Simulation summary

compound & symmetry & theory & total infrared intensity [km/mol] & highest polar longitudinal frequency [cm-1] \\
\hline
Bi4As2S3 & P-3m1, No. 164 & r2SCAN+rVV10 and r2SCAN & 13158 & 242 \\